{"compound": "single Sn atom on free-standing monolayer 1H-MoSe2 with one Se of the top layer substituted by O", "system": "at the highest point of the minimum-energy path through the sheet", "method": "r2SCAN+rVV10", "distortion energy of the sheet [eV]": 6.47}
{"compound": "α-cristobalite SiO2(101) surface with 4.9 single silanol groups/nm²", "system": "reaction O-Ga(NMe2)2* + H2O → O-Ga(NMe2)(OH)* + HNMe2 (co-reactant's ligand exchange; following O-H* + Ga(NMe2)3 → O-Ga(NMe2)2* + HNMe2; the grafted Ga is bonded to one O and one OH of the surface), 1.63 nm² surface cell", "method": "HSE06-D3(BJ)//r2SCAN+rVV10", "remark": "r2SCAN+rVV10 missed its lab check on barriers; a barrierless path may exist", "reaction barrier with respect to the adsorbed initial state [eV]": 0.26, "energy of the activated complex with the isolated reactants taken as zero [eV]": -0.63, "E(TS) − E(adsorbed products) [eV]": 0.77, "overall barrier Eb (biggest climb from any state to a downstream state, up to and including desorption) [eV]": 1.24}
{"compound": "a single Co adatom on Ru(0001) with Cu in a quarter of its top layer", "method": "transition-state theory on RPBE with r2SCAN+rVV10's prefactor", "remark": "not checked against measurements; the added element's arrangement is assumed", "site-to-site jump frequency per path along the easiest direction at 25 °C [s⁻¹]": 5.9, "site-to-site jump frequency per path along the easiest direction at 100 °C [s⁻¹]": 1300, "site-to-site jump frequency per path along the easiest direction at 250 °C [s⁻¹]": 640000, "site-to-site jump frequency per path along the easiest direction at 400 °C [s⁻¹]": 1.9e+07}
{"compound": "(Li, B)-codoped ZnO in the rocksalt structure (8.33% and 8.33% of cation sites, respectively)", "system": "fully relaxed Zn40Li4B4O48 supercell, one special quasi-random structure", "method": "r2SCAN+rVV10", "CN_eff(O)": 4.3, "average bond length of O [Å]": 1.914}
{"compound": "gaseous CuCp(C2Me2)", "system": "name: (2-butyne)(cyclopentadienyl)copper", "method": "binary-encounter-Bethe (BEB) theory on G0W0 levels//ωB97X-D3(BJ)", "remark": "not checked against measurements", "total electron ionization (EI) cross-section maximum [Å²]": 26.1, "incident electron energy at maximum ionization cross section [eV]": 81}
{"compound": "bare Mo(110)", "system": "Cl atom (bonded to 3 Mo of the surface) of reacted SiH3Cl (split into SiH2 (on Mo), H (on Mo) and Cl (on Mo)), coverage 0.89 per nm²", "method": "r2SCAN ΔSCF on r2SCAN+rVV10 geometries", "remark": "its lab check passed, but had no case like this; other products may be lower", "Cl 2p3/2 core-level binding energy (CLBE, Fermi-level reference, aligned to one measured peak) [eV]": 199.36}
{"compound": "polar o-ZrO2 co-doped with cation-site Sc (6.25%) and anion-site Cl (3.12%)", "system": "stress-free, one Zr30Sc2O62Cl2 SQS, homogeneous ferroelectric reversal along the tetragonal-mediated path", "method": "HSE06 on r2SCAN+rVV10 geometries", "remark": "not checked against measurements", "ferroelectric switching barrier [meV per formula unit]": 61.6}
{"compound": "zinc-blende ZnS(110), with one H2S for each top Zn, a third of them split into SH and H", "system": "Cl atom (in Cl4Hf; bonded to Hf, and to Zn of the surface) of reacted HfCl4 (turned into Cl4H2HfS (with H2S from the slab, on S and Zn)), coverage 0.82 per nm²", "method": "r2SCAN ΔSCF on r2SCAN+rVV10 geometries", "remark": "its lab check passed, but had no case like this; the surface is metastable, as it has a lower form; other products may be lower", "Cl 2p3/2 core-level binding energy (CLBE, from the surface's pre-adsorption vacuum level, aligned to one measured peak) [eV]": 203.62}